Computed values

* SrSn2Se3 (space group Immm): PET-OMAD-S (machine-learned potential) shear modulus (Hill average) 17.71 GPa, Young's modulus (Hill average) 47.24 GPa, Poisson's ratio (Hill average) 0.334, longitudinal speed of sound in a polycrystal 3.559 km/s, transverse speed of sound in a polycrystal 1.778 km/s, elastic Debye temperature 196.1 K
* Mo₂Ag₂CoAl₃ (space group P4mm, No. 99): EAM (force field) shear modulus (Hill average) 33.68 GPa, Young's modulus (Hill average) 90.61 GPa, elastic constant C11 128.4 GPa, elastic constant C12 95.19 GPa, elastic constant C13 81.50 GPa, elastic constant C33 111.6 GPa